Simulation summary

We ran GAM on Hg4STe3 (space group P-43m) (+0.75% biaxial strain in the (001) plane) and found that its energy relative to the unstrained cell is 0.266 meV/atom and its mean in-plane stress, positive in tension is 0.216 GPa.

We ran MACE-MPA-0 (machine-learned potential) on Ta5VCr2 (space group I4/mmm) (+1.5% biaxial strain in the (110) plane) and found that its energy relative to the unstrained cell is 7.420 meV/atom and its mean in-plane stress, positive in tension is 4.830 GPa.

When L12 AlPt3 (-0.8% (110) biaxial strain) is calculated with MEAM (force field), the energy relative to the unstrained cell is 2.058 meV/atom and the mean in-plane stress, positive in tension is -2.847 GPa.

We ran MACE-MPA-0 (machine-learned potential) on CrTa11 (space group Cmmm) (+0.8% (001) biaxial strain) and found that its energy relative to the unstrained cell is 1.538 meV/atom and its mean in-plane stress, positive in tension is 1.716 GPa.

When ordered In0.4Ga0.6As0.4Sb0.6 (space group R3m) (+0.8% (0001) biaxial strain) is calculated with PBEsol, the energy relative to the unstrained cell is 1.134 meV/atom and the mean in-plane stress, positive in tension is 0.851 GPa.

When α-quartz GeO2 (space group P3121) (+1.5% uniaxial strain along [1-100]) is calculated with r2SCAN, the energy relative to the unstrained cell is 0.293 meV/atom and the uniaxial stress, positive in tension is 0.719 GPa.

When In2AuCuPd6 (space group P-1) (-0.8% (001) biaxial strain) is calculated with PET-OMat-S (machine-learned potential), the energy relative to the unstrained cell is 1.568 meV/atom and the mean in-plane stress, positive in tension is -1.970 GPa.

When WTeO6 (space group P6/mmm) (+2.4% (11-20) biaxial strain) is calculated with PET-OMat-S (machine-learned potential), the energy relative to the unstrained cell is 20.10 meV/atom and the mean in-plane stress, positive in tension is 8.312 GPa.

When Ga2Hf3 (space group P4/mbm) (+3% (001) biaxial strain) is calculated with HSE06 (remark: doubtful), the energy relative to the unstrained cell is 3.173 meV/atom.

When B2 IrAl (space group Pm-3m) (+1.5% uniaxial strain along [001]) is calculated with PET-OMAD-S (machine-learned potential), the energy relative to the unstrained cell is 2.095 meV/atom and the uniaxial stress, positive in tension is 3.222 GPa.

When MgHg2STe2 (space group I-4m2) (-0.5% (110) biaxial strain) is calculated with PET-OMat-S (machine-learned potential), the energy relative to the unstrained cell is 0.170 meV/atom and the mean in-plane stress, positive in tension is -0.168 GPa.

We ran r2SCAN on La4Pt2Pd2As3P (space group C2) (+2% biaxial strain in the (001) plane, other dimensions held) (remark: doubtful) and found that its energy relative to the unstrained cell is 15.16 meV/atom.